Calculated properties

| Formula | Space group | Method | Energy at which direct absorption first reaches 1 per micrometre [eV] | Calculated blueshift of the absorption onset from the bandgap [eV] | Energy at which direct absorption first reaches 10 per micrometre [eV] | Direct optical absorption coefficient α at λ = 589 nm [per μm] | Theoretical maximum power conversion efficiency of a 0.5 μm thick solar cell from direct absorption [%] |
|---|---|---|---|---|---|---|---|
| ordered Rb<sub>1.5</sub>Li<sub>0.5</sub>CeO<sub>3</sub> | No. 12 | r2SCAN shifted to the HSE06 gap | 4.48 | 0.22 | 4.66 | 0.00 | 0.0 |
| CaSiN<sub>2</sub> | No. 122 | r2SCAN shifted to the HSE06 gap | 5.58 | 0.18 | 5.69 | 0.00 | 0.0 |
| Rb2CeAs2O6 | P-3m1 | r2SCAN shifted to the HSE06 gap | 3.06 | 0.20 | 3.24 | 0.00 | 3.7 |
| Ca<sub>3</sub>Pb(CO<sub>3</sub>)<sub>4</sub> | No. 155 | r2SCAN shifted to the HSE06 gap+SOC | 4.96 | 0.02 | 5.07 | 0.00 | 0.0 |
| CaLa<sub>4</sub>Si<sub>3</sub>O<sub>13</sub> | No. 173 | r2SCAN shifted to the HSE06 gap | 6.63 | 0.14 | 6.98 | 0.00 | 0.0 |
| BaFe<sub>2</sub>O<sub>4</sub> | No. 36 | r2SCAN+U shifted to the HSE06 gap | 4.67 | 0.01 | 4.73 | 0.00 | 0.0 |
| Cs<sub>3</sub>IO<sub>5</sub> | No. 63 | r2SCAN shifted to the HSE06 gap | 4.77 | 0.79 | 5.34 | 0.00 | 0.0 |
| Rb<sub>2</sub>Cu<sub>3</sub>F<sub>8</sub> | No. 12 | r2SCAN shifted to the HSE06 gap | 5.27 | 0.80 | 5.47 | 0.00 | 0.0 |
| MgCN<sub>2</sub> | No. 122 | r2SCAN shifted to the HSE06 gap | 6.14 | 0.68 | 6.91 | 0.00 | 0.0 |
| Ga2SbOCl7 | P21/m | r2SCAN+rVV10 shifted to the HSE06 gap | 5.04 | 0.04 | 5.08 | 0.00 | 0.0 |
| NaBaLaH<sub>6</sub> | No. 143 | r2SCAN shifted to the HSE06 gap | 4.21 | 0.58 | 4.48 | 0.00 | 0.0 |
| Sr<sub>2</sub>Cu(HSeO<sub>3</sub>)<sub>2</sub>(SeO<sub>3</sub>)<sub>2</sub> | No. 2 | r2SCAN shifted to the HSE06 gap | 4.17 | 0.06 | 4.17 | 0.00 | 0.0 |